| crystal | symmetry | functional | formation energy [eV per atom] | measured |
|---|---|---|---|---|
| ScTiRuIn | P4mm, no. 99 | GGA-PBEsol | -0.52 | - |
| MgS | P3m1, no. 156 | PET-OMAD-S (machine-learned potential) | -1.42 | MgS (Fm-3m): formation enthalpy -346 kJ/mol, or -1.79 eV/atom (298.15 K) |
| Cu8Co | I4/mmm | GAM | 0.10 | - |
| MgZn3TeSe3 | Cm | GGA-PBEsol | -0.69 | - |